Simulation summary

| formula | symmetry | case | method | remark | result | measured |
|---|---|---|---|---|---|---|
| MgMnPt2 | P4/mmm | Mo substituting for Mn, 1 in 8 | GGA-PBEsol | not the ground state | unit-cell parameter a 4.096 Å; lattice parameter c 3.549 Å; average nearest-neighbor distance at the 12-coordinate dopant site 2.781 Å; atomic volume change ΔΩ/Ω<sub>0</sub> 0.549 % | - |
| Fe<sub>2</sub>MnScC | P4/mmm | - | GGA-PBEsol | - | unit-cell parameter a 3.806 Å; lattice parameter c 3.795 Å | - |
| Ag<sub>3</sub>PTe<sub>4</sub> | Pmn2<sub>1</sub> | Br<sub>Te</sub> defect (site 3 of 3), dopant: Br, 6.25% | r²SCAN | - | unit-cell parameter a 8.766 Å; unit-cell edge length b 7.627 Å; lattice parameter c 7.267 Å; average nearest-neighbor distance at the 4-coordinate dopant site 2.946 Å; atomic volume change ΔΩ/Ω<sub>0</sub> -0.223 % | - |
| MoTa<sub>2</sub>Zr<sub>2</sub>C<sub>5</sub> | Imm2 | - | r²SCAN | - | unit-cell parameter a 3.202 Å; unit-cell edge length b 4.534 Å; lattice parameter c 16.03 Å; volumetric mass density 9.995 g/cm^3; average nearest-neighbor distance ⟨d<sub>NN</sub>⟩ 2.237 Å; min. internuclear distance 2.197 Å | - |
| FeCoPd2 | I4/mmm | - | r²SCAN | - | unit-cell parameter a 3.792 Å; lattice parameter c 7.471 Å | - |
| Sn<sub>2</sub>AuCo | P-3m1 | Cu<sub>Au</sub> defect, dopant: Cu, 11.1% | r²SCAN | - | unit-cell parameter a 4.082 Å; lattice parameter c 5.298 Å; average nearest-neighbor distance at the 8-coordinate dopant site 2.724 Å; atomic volume change ΔΩ/Ω<sub>0</sub> -0.825 % | - |
| Bi<sub>2</sub>Ag<sub>2</sub>Ba | P4/nmm | - | r²SCAN | - | unit-cell parameter a 4.910 Å; lattice parameter c 12.21 Å; volumetric mass density 8.700 g/cm^3; average nearest-neighbor distance ⟨d<sub>NN</sub>⟩ 3.045 Å; min. internuclear distance 2.805 Å | - |
| lutetium titanate | C2/m | Ca<sub>Lu</sub> defect, sublattice concentration 1/6 | r²SCAN | - | unit-cell parameter a 6.599 Å; unit-cell edge length b 9.270 Å; lattice parameter c 5.239 Å; average nearest-neighbor distance at the 6-coordinate dopant site 2.332 Å; atomic volume change ΔΩ/Ω<sub>0</sub> 0.925 % | - |
| tungsten difluoride dioxide | - | isolated sheet | GGA-PBEsol | doubtful | unit-cell parameter a 3.725 Å; unit-cell edge length b 6.622 Å | - |
| L12 Ni<sub>3</sub>Co | - | - | r²SCAN | - | unit-cell parameter a 3.484 Å; volumetric mass density 9.226 g/cm^3; average nearest-neighbor distance ⟨d<sub>NN</sub>⟩ 2.464 Å; average distance from Ni to its 12 nearest neighbors 2.464 Å | - |
| Ge2 Pd2 Tb1 | I4/mmm, tetragonal | - | GGA-PBEsol | - | unit-cell parameter a 4.211 Å; lattice parameter c 10.09 Å; volumetric mass density 9.595 g/cm^3; average nearest-neighbor distance ⟨d<sub>NN</sub>⟩ 2.602 Å; min. internuclear distance 2.416 Å | - |
| β-lead dioxide | P4<sub>2</sub>/mnm | - | r²SCAN | - | unit-cell parameter a 4.993 Å; lattice parameter c 3.413 Å | a = 4.946, c = 3.379 Å (rutile) |
| LaPdSi | I41md | Gd substituting for La, 25% Gd | GGA-PBEsol | - | unit-cell parameter a 4.186 Å; lattice parameter c 14.54 Å; average nearest-neighbor distance at the 12-coordinate dopant site 3.182 Å; atomic volume change ΔΩ/Ω<sub>0</sub> -2.071 % | - |
| copper indium telluride | I-42d | - | r²SCAN | - | unit-cell parameter a 6.231 Å; lattice parameter c 12.49 Å | a = 6.179, c = 12.36 Å (tetragonal) |
| Zr<sub>2</sub>Sb | I4/mmm | - | r²SCAN | - | unit-cell parameter a 4.127 Å; lattice parameter c 15.98 Å | - |
| Al<sub>3</sub>Ga<sub>5</sub>P<sub>5</sub>As<sub>3</sub> | P1 | - | r²SCAN | - | unit-cell parameter a 3.914 Å; unit-cell edge length b 6.781 Å; lattice parameter c 13.24 Å | - |
| K2NiF4-type dicalcium silicate | I4/mmm | Se<sub>Si</sub> defect, sublattice concentration 1/5 | HSE06 | - | unit-cell parameter a 3.634 Å; lattice parameter c 11.71 Å; average nearest-neighbor distance at the 6-coordinate dopant site 1.960 Å; atomic volume change ΔΩ/Ω<sub>0</sub> 4.565 % | - |
| Rb2PoBr6 | I4/m | Te substituting for Br (3-fold site), 1 in 24 | HSE06 | - | unit-cell parameter a 7.776 Å; lattice parameter c 11.66 Å; mean dopant–nearest-neighbour distance 2.900 Å; atomic volume change ΔΩ/Ω<sub>0</sub> 1.626 % | - |
| AuRa<sub>2</sub>O<sub>3</sub> | Immm | - | r²SCAN | - | unit-cell parameter a 3.899 Å; unit-cell edge length b 4.511 Å; lattice parameter c 13.55 Å; volumetric mass density 9.712 g/cm^3; average nearest-neighbor distance ⟨d<sub>NN</sub>⟩ 2.325 Å; min. internuclear distance 2.078 Å | - |
| niobium dioxide | P2<sub>1</sub>/c | - | r²SCAN | - | unit-cell parameter a 5.690 Å; unit-cell edge length b 4.844 Å; lattice parameter c 5.701 Å; volumetric mass density 5.900 g/cm^3; average nearest-neighbor distance ⟨d<sub>NN</sub>⟩ 1.952 Å; interaxial angle β in the conventional cell 116.5 degrees | NbO2 (I41/a): density 5.9 g/cm³ (single crystal, 293 K) |
| Cr<sub>2</sub>Ti | Fd-3m | Sb<sub>Ti</sub> defect, sublattice concentration 1/8 | r²SCAN | - | unit-cell parameter a 6.836 Å; average nearest-neighbor distance at the 16-coordinate dopant site 2.882 Å; atomic volume change ΔΩ/Ω<sub>0</sub> 0.567 % | - |
| D019 WCo3 | P63/mmc | Mn substituting for W, 1 in 6 | GGA-PBEsol | - | unit-cell parameter a 5.024 Å; lattice parameter c 4.026 Å; average nearest-neighbor distance at the 12-coordinate dopant site 2.483 Å; atomic volume change ΔΩ/Ω<sub>0</sub> -1.333 % | - |
| GaIn<sub>4</sub>P<sub>3</sub>Sb<sub>2</sub> | F222 | Se<sub>Sb</sub> defect, sublattice concentration 1/6 | r²SCAN | - | unit-cell parameter a 6.058 Å; unit-cell edge length b 6.056 Å; lattice parameter c 30.41 Å; average nearest-neighbor distance at the 4-coordinate dopant site 2.740 Å; atomic volume change ΔΩ/Ω<sub>0</sub> -0.465 % | - |
| SrRh2Sn2 | Cmme | Sb substituting for Sn (5-fold site), 1 in 12 | r²SCAN | - | unit-cell parameter a 6.399 Å; unit-cell edge length b 6.410 Å; lattice parameter c 10.79 Å; average nearest-neighbor distance at the 5-coordinate dopant site 2.613 Å; atomic volume change ΔΩ/Ω<sub>0</sub> -0.148 % | - |